CsRbTeF6 in P3 (-0.5% biaxial strain in the (0001) plane) was studied in vdW-DF3-opt1 (remark: doubtful: it relaxed to a cell whose proportions differ from the given one's by over 8%), where its calculated band gap equals 3.8 eV. Within BEEF-vdW, BaScGeF in P4/nmm (+1% (110) biaxial strain) is found to have a volume of 26 Å³ per atom. Cd6ZnS7 in R3m was studied in r2SCAN, where its formation energy equals -0.8 eV per atom. Within PBEsol, NbZrCN in R3m is found to have a formation energy of -1.2 eV per atom.